First-principles data

crystal & space group & system & functional & remark & result \\
\hline
amorphous InGaZnO4 & - & O atom (neighbours Ga at 1.82 Å (which has 4 O), Zn at 2.04 Å (5 O), In at 2.10 Å (5 O)), defect-free, quenched sample 5, 1 eV broadening, energy scale calibrated to ZnO's measured peak & LAK with a full core hole on r²SCAN geometries & not checked against measurements; a learned potential made the glass & X-ray absorption cross-section σ at O K-edge peak 1 of 4 0.91 Mb; X-ray absorption cross-section σ at the 2nd of 4 O K-edge peaks 0.90 Mb; σ_abs at the 3rd of 4 O K-edge peaks 0.87 Mb; O K-edge absorption cross section at the 4th of 4 peaks 0.42 Mb \\
a single Mo adatom on Ru(0001) with Zr in a quarter of its top layer & - & - & transition-state theory on PBEsol with r²SCAN+rVV10's prefactor & not checked against measurements; the added element's arrangement is assumed & single-path hopping rate in the most favourable direction at 25 °C 1.1e-23 s⁻¹; single-path hopping rate in the most favourable direction at 100 °C 1.6e-16 s⁻¹; single-path hopping rate in the most favourable direction at 250 °C 2.4e-08 s⁻¹; single-path hopping rate in the most favourable direction at 400 °C 0.00079 s⁻¹ \\
α-quartz SiO2(10-10) with 7.6 vicinal silanols per nm² & - & reaction O-H* + SiMe3(NMe2) → O-SiMe3* + HNMe2 (first ligand exchange), 1.31 nm² cell & ωB97M-V//r²SCAN+rVV10 & not checked against measurements; other bonds change too & energy of the separated products relative to the separated reactants -0.84 eV; reaction energy ΔE, separated reactants → adsorbed products (before desorption) -1.73 eV; energy required to desorb the gaseous product 0.89 eV \\
gas-phase dissociative ionization e⁻ + MnCp(OH) → MnCp + OH⁺ + 2 e⁻ & - & - & B2GP-PLYP-D3(BJ)//ωB97X-D3(BJ) & not checked against measurements & thermochemical threshold at 0 K 17.08 eV \\
Bi_S defect in a free-standing 2H-MoS2 monolayer & - & - & r²SCAN+rVV10 & not checked against measurements & neutral defect formation energy (solid bismuth and α-sulfur references) 2.60 eV \\
Al & #225 & Mn-F complex (substitutional Mn and off-center substitutional F on two Al sites), 108-site supercell, 3.51 Å apart, on lattice sites 4.88 Å apart, sharing 2 host neighbours, F beside 3 Al & DFT (r2SCAN) & - & relaxation volume change ΔV_rel on pairing 0.3 Å3; max. displacement of a matrix atom 0.16 Å; Bader charge on Mn -0.37 e; d_min(Mn-Al) 2.76 Å; Mn off-site displacement 0.02 Å; Bader charge on F -1.05 e \\
SrCd2Ga2 & #139 & r2SCAN structure & HSE06 + Boltzmann transport with a constant mean free path & the same calculation in r2SCAN missed its lab check & ordinary R_H (B ∥ a, B → 0, 295 K) 2.21 ×10⁻¹⁰ m³/C; ordinary Hall coefficient R_0 in the low-field limit (T = 295 K, H ∥ c, negative for electrons) 1.17 ×10⁻¹⁰ m³/C; ordinary Hall coefficient R_0 in the weak-field limit at 295 K, averaged over directions (negative for electron-like carriers) 1.86 ×10⁻¹⁰ m³/C \\
In-Zn-O in the amorphous phase (In:Zn at. ratio 1:3) & - & O atom (of a hydroxyl; neighbours Zn at 1.96 Å (which has 4 O), Zn at 2.10 Å (5 O), Zn at 2.13 Å (4 O); H at 0.981 Å; 0.98 Å from the defect) at interstitial H (charge +1; as a hydroxyl; nearest metals Zn at 2.5 Å, Zn at 2.5 Å, Zn at 2.6 Å, Zn at 2.6 Å and Zn at 2.6 Å) & HSE06 ΔSCF on r²SCAN geometries & a learned potential made the glass; includes a lasting rearrangement of the glass; without the cell's charged background, about 0.2 eV higher per unit of positive charge & O 1s core-level shift (CLS) from the mean O binding energy in the pristine film 1.53 eV \\
slab of Si(111) whose top-layer atoms are each capped with one Cl & - & etch step (*Si)3SiCl + MeOH(g) → (*Si)3Si(OCH3) + HCl(g) (MeOH replacing Cl), 1.15 nm² cell & rev-vdW-DF2//r²SCAN+rVV10 & not checked against measurements & reactant adsorption energy (negative if bound) -0.19 eV; ΔE_rxn with reactants and products at infinite separation 0.04 eV; energy of the adsorbed products relative to the separated reactants -0.12 eV; E_des of the gaseous product 0.16 eV \\
second intermediate in the aqueous cleavage of the Si-O bond of Si(OSi(OH)3)2F-OSi(OH)3 (a cluster model of SiO2) by acid hydrolysis with H3O⁺ & - & 3 further explicit waters, etchant at 1 mol/L, associative path; at this point: adduct & ωB97M-V/SMD//B3LYP-D4 & - & Wiberg bond order between the central Si and the leaving O 0.40; IAO-derived charge of the silicon center 1.97 e; IAO charge on the leaving O -0.86 e \\
LiAg & #141 & r2SCAN structure & DFT (PBEsol) & the lattice has imaginary phonons at 295 K in one or more functionals & Fermi velocity averaged over the Fermi surface 9.60 ×10⁵ m/s \\
Si0.5Ge0.5(100)-(2×1) with one H per dimer atom, after F substitution of 4.9 H per nm² & - & removal of one surface atom as SiF4(g), 1.23 nm² cell & rev-vdW-DF2//r²SCAN+rVV10 & not checked against measurements; a rebuilt layer, which a real surface needn't reach; an upper bound; one random arrangement of the alloy & E_rem, lowest value among the sites found, any ligands sourced from the surface 1.84 eV \\
a-HfO2 with a surface OH coverage of 6.7 per nm² & - & imidazole adsorbed, 1.19 nm² cell & transition-state theory on HSE06-D3(BJ)//r²SCAN+rVV10 & not checked against measurements; one patch of a glass that a learned potential made & Arrhenius E_des for intact molecular desorption at 250 °C 1.45 eV; base-10 logarithm of the rate constant for desorption of the intact molecule in s⁻¹ at 150 °C 0.4; base-10 logarithm of the rate constant for desorption of the intact molecule in s⁻¹ at 250 °C 3.7; base-10 logarithm of the rate constant for desorption of the intact molecule in s⁻¹ at 350 °C 5.9; base-10 logarithm of the rate constant for desorption of the intact molecule in s⁻¹ at 450 °C 7.5 \\
the aqueous cleavage of the Si-O bond of Si(OH)2F-OSi(OH)3 (a cluster model of SiO2) by two HF & - & 3 further explicit waters, etchant at 1 mol/L, its parts already together, an alternative to the lowest path found, associative path & r²SCAN-D4/SMD//B3LYP-D4 & this method missed its lab check & maximum Gibbs energy rise from the reactants or any minimum to a later transition state at 25 °C 37.5 kJ mol⁻¹ \\
In-substituted polar orthorhombic ZrO2 with In on 6.25% of cation sites and 1.56% of the O sites vacant to compensate it & - & (111) film at 0% biaxial strain, one quasi-random Zr30In2O63 cell, single domain, axis 1 the long one and 3 along the polarization as counted from fluorite & DFT (PBEsol) & not checked against measurements & elastic constant C11 345 GPa; elastic constant C22 364 GPa; elastic constant C33 363 GPa; elastic constant C23 127 GPa; elastic constant C13 112 GPa; elastic constant C12 141 GPa \\
GaN & - & Nb dopant on a Ga site, net spin 1 μB at charge +1 and 2 μB at charge 0 & DD-r²SCAN & such values missed their lab check & full width at half maximum of the emission band at 0 K for hole capture at charge 0 0.47 eV \\